Computed values

Task: estimate the r2SCAN meta-GGA result for KMoS₂ (space group P1̄) (spin polarization neglected).
Answer: crystallographic density Dx 4.20 g/cm3 and cohesive energy (E_coh) 4.10 eV atom⁻¹